Simulation summary

Compound; Symmetry; System; Functional; Remark; Formation energy relative to that of Cl's most stable site (extreme Pt-rich limit, where a native defect costs no energy) [eV]; Formation energy relative to that of Cl's most stable site (extreme Al-rich limit, where a native defect costs no energy) [eV]; Formation energy relative to that of Cl's most stable site (chemical potentials midway between their two extremes) [eV]
PtAl2; Fm-3m; added Cl atom, having taken the site of one Pt, which it pushed off; RPBE; not checked against measurements; 0.00; 1.30; 0.60